compound, case, theory, remark, result
α-cristobalite SiO2(101) with 4.9 single silanols per nm², "etch step (*O)2(*S)SiF + HF(g) + NH3(g) → (*O)(*S)SiF2 + *OH + NH3(g) (HF breaking the Si-O back bond, with NH3 as the proton's relay; S in place of one of the site's O neighbours), 1.63 nm² cell", ωB97M-V//r2SCAN+rVV10 with a CCSD(T) cluster correction, not checked against measurements; a proton is already shared or passed in the adsorbed state, co-adsorption energy of both molecules before reaction (negative if bound) -1.43 eV
(0001) face of beta-Si3N4 carrying 6.0 OH and 6.0 NH groups per square nanometer, "etch step (*N)2(*NH)Si(OH) + HF(g) + NH3(g) → (*N)(*NH)SiF(OH) + *NH + NH3(g) (HF breaking the Si-N back bond (to *N), with NH3 as the proton's relay), simulation box with 1.50 nm² in-plane area", r2SCAN+rVV10, "not checked against measurements; a proton is already shared or passed in the adsorbed state; the surface is metastable, as it has a lower form", co-adsorption energy of both molecules before reaction (negative if bound) -1.58 eV
Si(100)-(2×1) passivated with one H per dimer atom (two per dimer), "etch step (*Si)Si(OH)3 + H2O(g) + H2O(g) → *SiH + H2O(g) + Si(OH)4(g) (H2O breaking the last Si-Si back bond, with a second H2O as the proton's relay; once the site has reacted with 2 H2O), periodic surface cell, 1.18 nm² in area", rev-vdW-DF2//r2SCAN+rVV10, not checked against measurements, "co-adsorption energy of both molecules before reaction (negative if bound) -0.98 eV; reaction energy (from the separated reactants to the separated products) -0.99 eV; reaction energy (from the separated reactants to the adsorbed products, before desorption) -1.69 eV; desorption energy of both gaseous products 0.69 eV"
Ge(100)(2×1) with two H atoms per dimer (one on each Ge), "etch step (*Ge)2(*GeH)Ge(OH) + H2O(g) + H2O(g) → (*Ge)(*GeH)Ge(OH)2 + *GeH + H2O(g) (H2O breaking the Ge-Ge back bond, with a second H2O as the proton's relay), simulation box with 1.28 nm² in-plane area", rev-vdW-DF2//r2SCAN+rVV10, not checked against measurements, "co-adsorption energy of both molecules before reaction (negative if bound) -0.92 eV; reaction energy (from the separated reactants to the separated products) 0.47 eV; reaction energy (from the separated reactants to the adsorbed products, before desorption) 0.01 eV; desorption energy of the gaseous product 0.46 eV"